DFT (r2SCAN) predicts that AlBN₂ [R3m] (P = 10 GPa) (remark: without LO-TO splitting) has a maximum zone-center phonon frequency (no LO-TO splitting) of 1200 1/cm.
MACE-MPA-0 (machine-learned potential) predicts that TaMnIrNi [Pmmm] (remark: without LO-TO splitting) has a maximum zone-center phonon frequency (no LO-TO splitting) of 231 1/cm.